1. monoclinic Li2Na2O4Ti (No. 12): r2SCAN formation energy per atom -2.4 eV per atom
2. orthorhombic SSeSi (No. 46): optB86b-vdW (remark: doubtful: it relaxed to a cell whose proportions differ from the given one's by over 8%) volume per atom 26 Å³/atom